Simulation summary

2H-BaNiO3 [P63/mmc, no. 194] by BSE on r²SCAN → O K-edge linear dichroism 2.75 Mb, BSE core-exciton binding energy of the first O K-edge peak 1.8 eV
CeTi2O6 [C2/c, no. 15] by BSE on r²SCAN → O K-edge linear dichroism 2.33 Mb, BSE core-exciton binding energy of the first O K-edge peak -0.9 eV